DFT results

LiMoO2 [P-1], interstitial H; r²SCAN, against HSE06's band edges; H⁺ interstitial formation energy at the valence band edge: 1.65 eV
HgIn4Se3 [Pmn21], interstitial H; r²SCAN+rVV10, against HSE06's band edges; H⁺ interstitial formation energy at the valence band edge: 1.21 eV